Computed values

compound & symmetry & method & result \\
\hline
Cd8Be8Si16As31P & P1 & r²SCANh & calculated band gap with spin-orbit coupling 1.84 eV; density 4.63 g/cm³; energy above competing phases 46 meV/atom \\
Ti8PbCa7O24 & I-4m2 & HSE & calculated band gap with spin-orbit coupling 3.44 eV; density 4.63 g/cm³; energy above competing phases 24 meV/atom \\
Zn4Cd12Se15S & R3m & HSE & calculated band gap with spin-orbit coupling 1.60 eV \\
Zn31CaO16Se16 & C2 & r²SCANh & calculated band gap with spin-orbit coupling 1.82 eV; density 5.63 g/cm³; energy above competing phases 117 meV/atom \\
Zn7CaTl24Cl40 & I-4m2 & HSEsol & calculated band gap with spin-orbit coupling 3.64 eV; density 5.69 g/cm³; energy above competing phases 14 meV/atom \\
IrAgS2 & R-3m & r²SCANh & calculated band gap with spin-orbit coupling 1.73 eV; density 7.74 g/cm³; energy above competing phases -30 meV/atom \\
Ag18In8GaAl9O36 & P-3m1 & r²SCANh & calculated band gap with spin-orbit coupling 1.97 eV; density 6.87 g/cm³; energy above competing phases 89 meV/atom \\
Ga18O42As5N & P1 & HSEsol & calculated band gap with spin-orbit coupling 4.19 eV; density 5.28 g/cm³; energy above competing phases 36 meV/atom \\
ordered Cd0.0625Zn0.9375O & Cm & B3LYP & calculated band gap with spin-orbit coupling 2.63 eV; density 5.60 g/cm³; energy above competing phases 6 meV/atom \\
In8Bi7YO24 & P1 & r²SCANh & calculated band gap with spin-orbit coupling 3.65 eV; density 8.59 g/cm³; energy above competing phases 48 meV/atom \\
Lu31SbO64 & Cm & HSE & calculated band gap with spin-orbit coupling 4.36 eV \\
SnZr7O16 & P1 & HSE & calculated band gap with spin-orbit coupling 5.37 eV \\